Computed values

Within transition-state theory on HSE06-D3(BJ)//r2SCAN+rVV10 with a ωB97M-V cluster correction, the etch step (*Si)GeCl3 + H2O(g) → *SiH + GeCl3(OH)(g) (H2O breaking the last Ge-Si back bond) on Si(111):H (1 H per top Si) (periodic slab with a lateral area of 1.15 nm²) (remark: r2SCAN+rVV10 missed its lab check on barriers) is found to have a log10 of the reaction rate per free site in s⁻¹ from the gas phase at 1 Torr and 25 °C of -37.6, a log10 of the reaction rate per free site in s⁻¹ from the gas phase at 1 Torr and 250 °C of -20.3, a log10 of the reaction rate per free site in s⁻¹ from the gas phase at 1 Torr and 600 °C of -10.9, a decadic logarithm of the barrier-crossing rate constant in s⁻¹ from the adsorbed state at 25 °C of -32.0 and a decadic logarithm of the barrier-crossing rate constant in s⁻¹ from the adsorbed state at 250 °C of -13.5.
Within transition-state theory on RPBE//r2SCAN+rVV10, the reaction O-AlEt2* + H → O-AlEt(CH2CH2)* + H2 (hydrogen abstraction by a radical; following O-H* + AlEt3 → O-AlEt2* + C2H6; the grafted Al is bonded to one O and one OH of the surface) on α-cristobalite SiO2(101) with a single-silanol surface concentration of 4.9 × 10¹⁴ cm⁻² (periodic cell with a 1.63 nm² cross section) (remark: not checked against measurements) is found to have a log10 of the reaction rate per free site (s⁻¹) from the gas phase at 1 Torr and 100 °C of 4.7, a log10 of the reaction rate per free site (s⁻¹) from the gas phase at 1 Torr and 200 °C of 4.8, a log10 of the reaction rate per free site (s⁻¹) from the gas phase at 1 Torr and 300 °C of 4.8 and a log10 of the reaction rate per free site (s⁻¹) from the gas phase at 1 Torr and 400 °C of 4.9.